Simulation summary

scandium silicide (Sc2Si3) (space group Immm), on the lattice of Sc2Ge3 by r2SCAN meta-GGA -> mean nearest-neighbour distance 2.673 Å, first-shell ⟨d⟩ at the Si site 2.796 Å
ordered Cs0.5Rb0.5NaCdO2 (space group C2), -2.4% biaxial strain in the (001) plane by r2SCAN meta-GGA -> longest Cd bond length in the first coordination shell 2.254 Å, ε_⊥ (normal to the (001) plane) 2.817 %
Fe-Pt-Ni compound Fe4Pt5Ni (space group P4/mmm) by EAM (force field) -> elastic stiffness c44 87.68 GPa, Poisson's ratio from the Hill-averaged bulk and shear moduli 0.378, speed of sound (longitudinal, polycrystalline) 4.207 km s⁻¹, transverse sound velocity v_t of the polycrystalline aggregate 1.866 km s⁻¹, Θ_D (elastic) 268.1 K
niobium tungsten tantalum telluride (NbWTa2Te8) (space group Pmm2), on the lattice of NbWRe2Te8 by rev-vdW-DF2 -> density of electronic states g(E) within roughly 0.4 eV on either side of the Fermi level 0.692 states/eV per atom